Simulation summary

tetragonal InMnPd6 (P4/mmm, #123) was studied in LDA (VWN), where its DOS within ~0.4 eV of E_F equals 0.889 states/eV per atom, its spin polarization near E_F equals 8.73 % and its maximum spin magnetic moment on a single atom equals 3.772 μ_B.

Within HSE06 hybrid DFT, a neutral Mg-on-Rh antisite defect (14-fold site) in orthorhombic BMgRh3 (Amm2, #38) (30-atom host supercell) is found to have a DOS within ~0.4 eV of E_F of 0.451 states/eV per atom.

trigonal AgGa2Pd2Sc (11-20) (P-3m1, #164) (film thickness 8.8 Å) was studied in DFT (PBEsol), where its surface energy γ equals 1.42 J m-2.

Within MS1, Co incorporated on the Ni sublattice (site 2 of 3) in tetragonal Ni6Sb (P4/mmm, #123) (substitution level 1/24) (remark: doubtful: it includes the strain energy of another functional's geometry) is found to have a ΔE_sub of -0.14 eV.

Within r2SCAN meta-GGA, a neutral Al vacancy (site 4 of 4) in Al3P2As (P-4m2) (48-atom cell, from the pure elements) is found to have an energy of formation of 4.45 eV.

hexagonal Au5Lu3 (P-62m, #189) was studied in DFT (PBEsol), where its DOS within ~0.4 eV of E_F equals 0.521 states/eV per atom, its Hill shear modulus equals 42.59 GPa, its E_VRH equals 113.5 GPa, its C11 equals 183.9 GPa, its C12 equals 100.8 GPa and its C13 equals 80.71 GPa.

A neutral Fe interstitial in Na4FeO3 (Cc) (48-atom cell) was studied in TM (remark: doubtful: the run may have ended in a false, metastable or unconverged electronic or spin state), where its M_tot per cell equals 22 μ_B.

A neutral Ga-on-S antisite defect in monoclinic ordered In0.75Ga0.25Te0.75S0.25 (Cm, #8) (32-atom supercell, referenced to the pure elements) was studied in DFT (PBEsol), where its energy of formation equals 1.52 eV.

Within HSE06 hybrid DFT, the (110) surface of IrRhAl2 (Fm-3m) (10.5 Å film) is found to have a calculated bandgap of 0.00 eV.

Within PET-MAD-S 1.6 (machine-learned potential), In substituting for Si in ZrPtSi (Pnma) (1 in 8) is found to have a ΔE_sub of 1.84 eV.

tetragonal Ca4NPd2 (100) (I4/mmm, #139) (film thickness 4.7 Å) was studied in DFT (PBEsol), where its DOS within ~0.2 eV of E_F equals 0.453 states/eV per atom.

Within vdW-DF2, rhombohedral PrC3O6H3 (R3m, #160) is found to have a maximum spin magnetic moment on a single atom of 1.879 μ_B.